(CH3)3CNH2 adsorbed on Mo(110) precovered with 1.7 PhEt per nm², 1.75 nm² cell, PhEt: ethylbenzene by RPBE//rev-vdW-DF2 (remark: the same calculation in rev-vdW-DF2 missed its lab check on clean surfaces; the search may have missed a lower arrangement of the layer; the clean surface's cell may differ in width) => change in E_ads with respect to the pristine surface (positive = less strongly bound) 0.43 eV
amorphous In2O3, O atom (bonded to 3 In; 2.69 Å from the defect) at interstitial H (charge -1; as a hydroxyl; nearest metals In at 2.6 Å, In at 2.7 Å, In at 2.8 Å, In at 3.5 Å and In at 3.6 Å) by LAK on r2SCAN geometries (remark: such values missed their lab check; a learned potential made the glass; the structure isn't a minimum in HSE06; it may ionize in a larger cell; metals trap two of the electrons, and in HSE06 such forms are almost never as stable as charge +1; includes a lasting rearrangement of the glass) => oxygen-17 quadrupolar coupling C_Q 4.98 MHz
bare Rh(111), band of the up-and-down vibration of H bonded to three Rh (one mode per cell) at the reacting site before the step OMe* + H* → MeOH (earlier: MeOH dissociates at a bond to H), 1.0 nm² cell by r2SCAN+rVV10 (remark: not checked against measurements) => infrared intensity per cell for polarization perpendicular to the surface 0.3 km/mol
CH3CHI adsorbed on Ir(111) precovered with 2.9 CH2CHCH2 per nm², 1.03 nm² cell by optB88-vdW//rev-vdW-DF2 (remark: the same calculation in rev-vdW-DF2 missed its lab check on clean surfaces) => formation energy referenced to gas-phase CH₄, HI and H₂ 0.84 eV
InSb (F-43m) with Sn on 3.12% of the Sb sites (4.5×10²⁰ cm⁻³), periodic array of neutral dopants, at the undoped r2SCAN+rVV10 lattice, no spin-orbit coupling by LAK on r2SCAN geometries (remark: not checked against measurements) => rigid-band EV − EF of the undoped host at the same hole density 0.198 eV, density of states at EF with the host bands unperturbed and EF shifted to give the same hole concentration 3.6e+21 per eV per cm³
SiMe3Cl adsorbed on Ge(111), with one H on each top Ge atom, coverage 0.80 per nm², intact by HSE06-D3//r2SCAN+rVV10 (remark: not checked against measurements) => adsorption energy, negative when adsorption is favourable -0.41 eV
GaN, F-Li pair (F_N–Li_Ga), charge +1, spin 1/2, about Cs symmetry, nucleus: Ga with 4 N at 1.94 to 1.95 Å, 4.39 Å from the atom with the most spin, mean of 2 alike by r2SCAN on HSE06 geometries => ⁶⁹Ga quadrupolar coupling constant CQ 2.60 MHz, spin-up minus spin-down electron count in the atom's Voronoi cell 0.001 electrons
perovskite BaZrO3 with 1 Na for Ba and 1 F for O in 8 formula units, lowest arrangement found, stress-free, space group Amm2 by r2SCAN+rVV10 (remark: not checked against measurements) => ⟨Ba–X⟩ bond length 2.935 Å, shortest bond distance involving barium 2.796 Å, effective number of neighbours coordinating barium 11.6, greatest distance of any Ba atom from its ideal site 0.06 Å, ⟨Na–X⟩ bond length 2.868 Å, shortest bond distance involving sodium 2.716 Å
a-HfSiO₄, reaction Si-O + HCl → Si-Cl + H-O of one molecule with one Si-O bond, at the bond with the lowest transition state found by r2SCAN+rVV10 (remark: barely checked against measurements; a learned potential made the glass; probably about 0.2 eV too low, to judge by coupled cluster on molecules; the search is unsure in glasses with a metal; the molecule may have easier ways to react; the attacked bond doesn't fully break; includes the molecule's move from another atom, where it may react more easily) => energy barrier relative to the most stable pre-reaction complex at the bond 0.90 eV
monoclinic Ga₂O₃, Mg-vacancy pair (Mg_Ga–V_Ga), on the Ga site with 4 O neighbours at a mean 1.84 Å and the Ga site with 4 O neighbours at a mean 1.84 Å, net spin 2 μB at charge +2 and 1 μB at charge +1 by HSE06 (remark: the same atoms are lower as another defect) => trap level Et − Ev (+2/+1) 0.62 eV, trap depth Ec − Et (+2/+1) 3.59 eV
metathesis reaction GeH₄ + Al(CH₃)₂Cl → GeH₃Cl + AlH(CH₃)₂ in the gas phase by ωB97X-D3(BJ) => r(Ge–Cl) for the bond formed in the first product 2.15 Å, MBO(Ge–Cl) for the new bond in the first product 1.01, q_Ge (Hirshfeld, product 1) 0.33 e, r(Al–H) for the bond formed in the second product 1.59 Å, MBO of the newly formed Al–H bond in product 2 0.94, Hirshfeld atomic charge of Al in the second reaction product 0.55 e
indium gallium oxide (amorphous, 1 In per 5 Ga), O atom (bonded to 1 In and 2 Ga at 1.85 to 2.16 Å), defect-free, quenched sample 4 by LAK on r2SCAN geometries (remark: such values missed their lab check; a learned potential made the glass) => oxygen-17 quadrupolar coupling C_Q 5.49 MHz
amorphous In-Ga-Zn oxide (In:Ga:Zn = 2:1:1), O atom (bonded to 4 In at 2.14 to 2.58 Å), defect-free, quenched sample 8 by r2SCAN with semicore states (remark: such values missed their lab check; a learned potential made the glass) => oxygen-17 quadrupolar coupling C_Q 2.04 MHz
Zr(cyclo[CCHCHCHCH])Cp adsorbed on Al-terminated D023-ZrAl3(110) by rev-vdW-DF2 (remark: an adsorbate's ring lies on the surface, and has nearly left its metal) => net adsorbate charge (Bader partitioning of the electron density) -0.49 e, adsorption-induced work function change at a coverage of one adsorbate per 2.45 nm² -0.21 eV, highest unscaled harmonic adsorbate frequency ω_max 3157 cm^-1
low quartz (SiO₂), P-vacancy pair (P_Si–V_Si), in its lowest form at each charge by r2SCAN (remark: depends on the cell's size; the supercell may bias an open shell's anisotropy; not checked against measurements) => slope of defect formation energy vs. (001) biaxial tensile strain, charge state +1, Fermi level at VBM -63 meV/%, dE_f/dε for uniaxial stress ∥ [100] (ε > 0 in tension, q = +1, EF = E_VBM, min. over orientations) -120 meV/%, max. dE_f/dε over orientations (uniaxial stress ∥ [100], tensile ε > 0, q = +1, EF = E_VBM) 26 meV/%
gallium zinc oxide (amorphous, 1 Ga per 1 Zn), H atom (of a hydroxyl; nearest O at 0.993 and 1.69 Å; its O has Zn at 1.91 Å (which has 4 O), Zn at 1.99 Å (4 O), Ga at 2.35 Å (5 O)) at interstitial H (charge +1; as a hydroxyl; nearest metals Zn at 2.2 Å, Zn at 2.5 Å, Ga at 2.7 Å, Zn at 2.7 Å and Ga at 2.8 Å) by LAK on r2SCAN geometries (remark: such values missed their lab check, which had only other elements; a learned potential made the glass; includes a lasting rearrangement of the glass) => quadrupolar coupling C_Q(²H) 0.208 MHz, ηQ 0.08
alpha-Al₂O₃ [R-3c], interstitial Ag (Agᵢ), net spin 1 μB at charge +2 and 0 μB at charge +1 by HSE06 (remark: the same atoms are lower as another defect; such values missed their lab check) => E(q = +2, Req of q = +1) − E(q = +2, Req of q = +2) 1.24 eV, Huang–Rhys factor in charge state +2, starting from the geometry of charge state +1 17, effective vibrational energy ħΩ of the charge +2 state along the +2/+1 configuration coordinate 63 meV, E(q = +1, Req of q = +2) − E(q = +1, Req of q = +1) 1.36 eV, Huang–Rhys factor in charge state +1, starting from the geometry of charge state +2 18, effective vibrational energy ħΩ of the charge +1 state along the +2/+1 configuration coordinate 65 meV
Zn_In near the a-HfO₂/a-In₂O₃ interface, 3.1 Å into the amorphous In2O3 from interface 1 by HISS (remark: one site in one model; a metastable level in HSE06; the glass itself may hold the carrier; includes a wider rearrangement of the stack; involves a charge at which the stack's own anions bond to each other; the same calculation in HSE06 missed its lab check) => Fermi level above the amorphous In₂O₃ VBM at which charge states +1 and 0 have equal formation energy 2.47 eV
zinc-blende GaAs [F-43m], Cl on As's site, net spin 0 μB at charge +2 and 1 μB at charge +1 by HISS (remark: one charge is never the lowest (negative U); this method missed its lab check) => trap level Et − Ev (+2/+1) 1.47 eV, trap depth Ec − Et (+2/+1) 0.25 eV
bare monoclinic HfO2(-111), C atom (bonded to 3 H and Al) of intact adsorbed AlMe2(OiPr), coverage 0.76 per nm² by PBEsol ΔSCF on r2SCAN+rVV10 geometries (remark: its lab check passed, but had no case like this) => C 1s BE (vs. E_vac of the adsorbate-free surface, one-point calibration to experiment) 288.59 eV
gas-phase reaction SiH₂IN(CH₃)₂ + HI → SiHI₂N(CH₃)₂ + H₂ by ωB97M-V//ωB97X-D3(BJ) => ratio of the Eckart tunneling-corrected to the uncorrected rate constant for the highest TS at 100 °C 1.2, ratio of the Eckart tunneling-corrected to the uncorrected rate constant for the highest TS at 200 °C 1.1, ratio of the Eckart tunneling-corrected to the uncorrected rate constant for the highest TS at 300 °C 1.1, ratio of the Eckart tunneling-corrected to the uncorrected rate constant for the highest TS at 400 °C 1.1
outward diffusion of F at the W(100) surface, 1.2 F atoms/nm², from its most stable site 2.15 to 4.3 Å deep to that up to 2.15 Å deep by r2SCAN+rVV10 + harmonic transition-state theory on rescaled rev-vdW-DF2 geometries and vibrations (remark: not checked against measurements) => log₁₀ k (T = 200 °C, k in s⁻¹) 12.4, log₁₀ k (T = 300 °C, k in s⁻¹) 12.5, log₁₀ k (T = 400 °C, k in s⁻¹) 12.6
sulfur substituting for nickel at the coincidence interface between Si-terminated NiSi₂(111) and Ta-terminated WC-type TaN(0001), one solute atom per 0.88 nm², matched at 7:12 surface cells, rotated by 10.9°, TaN strained by -1% and -1% by r2SCAN (remark: not checked against measurements; an idealized interface, with no sites tried inside the TaN; the host has moments that may be an artifact; the conductor would break within itself first) => bulk-to-surface segregation energy (substitutional in NiSi₂ to the TaN fracture face, negative when the surface is preferred) -6.12 eV
HfSi(210) surface reaction Si₃H₈* → SiH₃SiHSiH₃* + H* (Si-terminated slab, cell edges b < c < a) by harmonic transition-state theory on RPBE//rev-vdW-DF2 (remark: the barrier may be too low, as DFT didn't follow the whole path) => log10 of the reverse rate coefficient in s⁻¹ per surface site at 300 °C, for unit coverages of the reacting species 7.8, log10 of the reactive uptake coefficient per gas-surface collision at T = 300 °C -1.9